* the reaction CH3CH2I* → C2H5* + I* on Cu(111): r2SCAN+rVV10//rev-vdW-DF2 (remark: not checked against measurements) energy change of the surface reaction, each species adsorbed on its own -0.97 eV
* reaction cyclo[CH2CH2CH2CHCHCH]* → chd* + H* on Si-terminated hexagonal MoSi2(10-11), chd: 1,3-cyclohexadiene: rev-vdW-DF2 (remark: not checked against measurements) energy change of the surface reaction, each species adsorbed on its own -0.16 eV
* 2×2-reconstructed AlN(0001) with N adatoms and H termination outside the reaction site, reaction C2H5* + H* → C2H6(g) (recombinative desorption) at an adatom and the nearest rest atom (N-C2H5 and Al-H), 1.00 nm² surface cell: rev-vdW-DF2//r2SCAN+rVV10 (remark: not checked against measurements) reaction energy with products at infinite separation 1.84 eV, reaction energy, final state = products on the surface before desorption 1.47 eV, E<sub>des</sub> (product) 0.38 eV
* the reaction CH2CHC* → CHCHC* + H* on Rh(100): r2SCAN+rVV10//rev-vdW-DF2 (remark: not checked against measurements) energy change of the surface reaction, each species adsorbed on its own 0.07 eV
* amorphous Al2O3 with 7.2 F per nm², etch step *AlF + *O + HF(g) + H2O(g) → *AlF-F + *O-H + H2O(g) (HF splitting its H-F bond over AlF and O, with H2O as the proton's relay), at a site with one Al that starts bonded to F at 1.78, O at 1.80, O at 1.88, O at 1.88 and O at 1.88 Å, 1.11 nm² cell: r2SCAN+rVV10 (remark: not checked against measurements; a surface atom is also pulled from its site; one patch of a glass that a learned potential made; one site of one small amorphous model; the surface is metastable, as it has a lower form) overall reaction energy (isolated reactants to isolated products) -1.40 eV, reaction energy before product desorption (relative to isolated reactants) -2.42 eV, energy required to desorb the volatile reaction product 1.03 eV
* amorphous SiO<sub>2</sub> surface bearing 4.1 OH groups per nm², reaction O-H* + O-VO(OiPr)2* → (O)2VO(OiPr)* + iPrOH (later ligand exchange; following O-H* + VO(OiPr)3 → O-VO(OiPr)2* + iPrOH; the grafted V is bonded to one O of the surface), 1.45 nm² surface cell: r2SCAN+rVV10 (remark: not checked against measurements; one patch of a glass that a learned potential made) reaction energy with products at infinite separation 1.17 eV, reaction energy, final state = products on the surface before desorption 0.45 eV, E<sub>des</sub> (product) 0.71 eV
* Ge-terminated Si(001)-2×1, otherwise clean, reaction CH2CH(CH3)2* → H* + CH2C(CH3)2(g) (β-hydride elimination; the group's β H atom goes to a surface Ge atom that is two bonds from its site) at the two atoms of one dimer (Ge-CH2CH(CH3)2 and Ge-H), 2.36 nm² supercell: RPBE//r2SCAN+rVV10 (remark: not checked against measurements; a state with two lone dangling bonds may have a lower, spin-polarized form) reaction energy ΔE with the products at infinite separation 1.09 eV, reaction energy excluding product desorption 0.94 eV, energy cost of releasing the product molecule from the surface into the gas phase 0.15 eV
* amorphous SiC:H with a hydrogen content of 42 at.% (simulation cell Si<sub>40</sub>C<sub>44</sub>H<sub>60</sub>), reaction Si-Si + H2S → Si-SH + H-Si of one molecule with one Si-Si bond, mean of representative bonds, n = 3: r2SCAN on r2SCAN+rVV10 geometries (remark: the same calculation in r2SCAN+rVV10 missed its lab check on reaction energies; the glass is a bond-switching model; many such bonds gave no path) overall reaction energy from the free gas molecule and guest-free glass to the product (negative if downhill) 1.25 eV
* the reaction Ir(cod)* → Ir(cyclo[CCH2CH2CHCHCH2CH2CH])* + H* on Ir(100), cod: 1,5-cyclooctadiene: RPBE//rev-vdW-DF2 (remark: this method puts whole depositions too far uphill) energy change of the surface reaction, each species adsorbed on its own 0.33 eV
* surface reaction N<sub>2</sub>O_ads → NO_ads + N_ads on Mo(110) with 2.9 × 10¹⁴ cm⁻² of preadsorbed (CH<sub>3</sub>)<sub>3</sub>CN, surface cell area 1.75 nm²: optB88-vdW//rev-vdW-DF2 (remark: not checked against measurements; an adsorbed state may be short-lived; it may split as it lands) energy change of the surface reaction, each species adsorbed on its own -2.64 eV
* reaction Al(CH3)* → Al* + CH3* on Al/Rh-terminated RhAl(110) precovered with 15.8 Al per nm², surface cell area 1.01 nm²: optB88-vdW//rev-vdW-DF2 (remark: this method puts whole depositions too far uphill; the surface itself rearranges) energy change of the surface reaction, each species adsorbed on its own 0.23 eV
* dmap dissociation from adsorbed Al(C<sub>2</sub>H<sub>5</sub>)(dmap) on Al-terminated Ni<sub>2</sub>Al<sub>3</sub>(10-11), dmap: 1-dimethylamino-2-propoxide: rev-vdW-DF2 (remark: this method puts whole depositions too far uphill) energy change of the surface reaction, each species adsorbed on its own -0.17 eV
* otherwise H-passivated Si(111) surface, reaction Br* + H* → HBr(g) (recombinative desorption) at two neighbouring top atoms (Si-Br and Si-H), 1.15 nm² supercell: r2SCAN+rVV10 (remark: not checked against measurements) reaction energy ΔE with the products at infinite separation 3.29 eV, reaction energy excluding product desorption 3.10 eV, energy cost of releasing the product molecule from the surface into the gas phase 0.19 eV
* otherwise clean Ge(001)-2×1, reaction BCl* → B* + Cl* (decomposition of an adsorbed fragment; the group's Cl moves to a surface Ge atom that is two bonds from its site) bridging the two atoms of one dimer (Ge and Ge), 2.56 nm² cell: r2SCAN+rVV10 (remark: not checked against measurements) reaction energy, E(products) − E(reactants) 0.22 eV
* NH* + O* → OH* + N* on the aluminum-terminated (100) surface of NiAl: optB88-vdW//rev-vdW-DF2 (remark: not checked against measurements) energy change of the surface reaction, each species adsorbed on its own 0.31 eV
* reaction SiH<sub>4</sub>* + I* → SiH<sub>3</sub>* + HI* on Sc/Si-terminated ScSi(010) (axes c < a < b): RPBE//rev-vdW-DF2 (remark: not checked against measurements) energy change of the surface reaction, each species adsorbed on its own 2.16 eV
* SiCl<sub>2</sub>N(CH<sub>3</sub>)<sub>2</sub>(ads) → N(CH<sub>3</sub>)<sub>2</sub>(ads) + SiCl<sub>2</sub>(ads) on mixed-terminated (Si/Ti) Ti<sub>5</sub>Si<sub>3</sub>(0001): rev-vdW-DF2 (remark: not checked against measurements; the program warned about an electronic state) energy change of the surface reaction, each species adsorbed on its own -0.24 eV
* AlH(CH<sub>3</sub>)<sub>2</sub>* → Al(CH<sub>3</sub>)<sub>2</sub>* + H* on θ-CuAl<sub>2</sub>(101) (Al/Cu-terminated): optB88-vdW//rev-vdW-DF2 (remark: this method puts whole depositions too far uphill) energy change of the surface reaction, each species adsorbed on its own -0.08 eV
* reaction SiCl* → Cl* + Si* on Si-terminated tetragonal WSi2(112) precovered with 12.1 O per nm², surface cell area 1.24 nm²: optB88-vdW//rev-vdW-DF2 (remark: not checked against measurements; the surface itself rearranges; the layer rearranges into a higher form than its reference, and a lower one may exist; an adsorbed state may be short-lived; may include a further rebuilding of the surface; the products may have a lower form, or attract) energy change of the surface reaction, each species adsorbed on its own -0.42 eV
* SiO<sub>2</sub> (amorphous, Si:OH = 6:1, model formula Si<sub>36</sub>O<sub>75</sub>H<sub>6</sub>), reaction Si-OH + CH3OH → Si-OCH3 + H2O of one molecule with one Si-OH bond, at one 1.61 Å bond selected for a low transition-state energy, attacked Si coordinated by 4 O, leaving O by 1 H and 1 Si, Si–O–H angle 121°: r2SCAN+rVV10 (remark: this method missed its lab check on reaction energies; the glass is a bond-switching model; includes a lasting rearrangement of the glass) reaction energy (relative to the gas-phase molecule and pristine glass, by-product in the gas phase, negative if exothermic) 0.30 eV
* reaction HCl* + O* → OH* + Cl* on Ru(0001) precovered with 9.8 O per nm², surface cell area 1.02 nm²: rev-vdW-DF2 (remark: not checked against measurements) energy change of the surface reaction, each species adsorbed on its own -0.69 eV
* cyclo[CH(SiH)CHCHCHCH]* ⟶ (Cp)* + SiH* on Mo<sub>5</sub>Si<sub>3</sub>(110) with Si termination: optB88-vdW//rev-vdW-DF2 (remark: not checked against measurements) energy change of the surface reaction, each species adsorbed on its own 0.30 eV
* reaction TaH2Cp2* → TaHCp2* + H* on N-terminated ε-TaN(10-11): RPBE//rev-vdW-DF2 (remark: this method puts whole depositions too far uphill; an adsorbate's ring lies on the surface, and has nearly left its metal) energy change of the surface reaction, each species adsorbed on its own -0.59 eV
* the reaction Si2H6* → SiH3SiH2* + H* on Si-terminated Mo3Si(110) precovered with 7.4 Br per nm², 1.35 nm² cell: optB88-vdW//rev-vdW-DF2 (remark: not checked against measurements; the layer rearranges into a higher form than its reference, and a lower one may exist; an adsorbed state may be short-lived) energy change of the surface reaction, each species adsorbed on its own 0.39 eV
* WO<sub>3</sub> glass, reaction W-O + HCl → W-Cl + H-O of one molecule with one W-O bond, site selected for a low-lying product state, W–O distance 1.76 Å, first shell of 5 O for the attacked W and 2 W for the leaving O, W–O–W = 126°: r2SCAN+rVV10 (remark: this method missed its lab check on reaction energies; a learned potential made the glass; its cells are open ones, with large voids; the search is unsure in glasses with a metal; the molecule splits at another bond first) overall reaction energy from the free gas molecule and guest-free glass to the product (negative if downhill) -1.27 eV
* ZnF2(110) with one added ZnF2 unit, ligand transfer F* + BCl3 → Cl* + BFCl2, which hands Cl to the added Zn atom (originally bonded to 5 F), 1.65 nm² cell: ωB97M-V//r2SCAN+rVV10 (remark: not checked against measurements; the product has a lower form) overall reaction energy, separated reactants to separated products -0.69 eV, reaction energy of the product desorption step 0.77 eV
* the reaction SiHOC(CH3)(CHC(CH3)(O))* → SiOC(CH3)(CHC(CH3)(O))* + H* on Pt(111): RPBE//rev-vdW-DF2 (remark: not checked against measurements) energy change of the surface reaction, each species adsorbed on its own 0.08 eV
* amorphous GeSe, reaction Ge-Ge + H2 → Ge-H + H-Ge of one molecule with one Ge-Ge bond, at one 2.65 Å bond picked for a low transition state, with the attacked Ge bonded to 2 Se and 2 Ge, and the leaving Ge to 2 Se and 2 Ge at angles of 92°, 114° and 116° to the bond: r2SCAN on r2SCAN+rVV10 geometries (remark: the same calculation in r2SCAN+rVV10 missed its lab check on reaction energies; a learned potential made the glass) overall reaction energy from the free gas molecule and guest-free glass to the product (negative if downhill) 0.85 eV
* hydrogenated amorphous silicon (a-Si:H) containing 10% hydrogen (H<sub>12</sub>Si<sub>108</sub> supercell), reaction Si-H + NH3 → Si-NH2 + H2 of one molecule with one Si-H bond, mean of representative bonds, n = 3: r2SCAN on r2SCAN+rVV10 geometries (remark: the same calculation in r2SCAN+rVV10 missed its lab check on reaction energies; a learned potential made the glass; some cells of the glass have a lower form) reaction energy (relative to the gas-phase molecule and pristine glass, by-product in the gas phase, negative if exothermic) 0.03 eV
* the reaction CH3C(N)NC* → CH2C(N)NC* + H* on Al/Ru-terminated RuAl(110): RPBE//rev-vdW-DF2 (remark: not checked against measurements) energy change of the surface reaction, each species adsorbed on its own 0.42 eV
* MgSiO<sub>3</sub> glass, reaction Mg-O + NH3 → Mg-NH2 + H-O of one molecule with one Mg-O bond, mean of representative bonds, n = 3: r2SCAN on r2SCAN+rVV10 geometries (remark: the same calculation in r2SCAN+rVV10 missed its lab check on reaction energies; a learned potential made the glass; the search is unsure in glasses with a metal; at some sites the attacked bond doesn't fully break) overall reaction energy from the free gas molecule and guest-free glass to the product (negative if downhill) 1.87 eV
* tetragonal SrTiO<sub>3</sub>(001) (clean, SrO-terminated), etch step COF2(g) → COF (on 1 O and 2 Sr) + F (on 3 Sr and 1 Ti), with the surface's Ti-O, Sr-O and Sr-O parted (COF2 breaking its C-F bond), 1.21 nm² surface cell: RPBE//r2SCAN+rVV10 (remark: not checked against measurements) energy of the product relative to the separated reactants -3.43 eV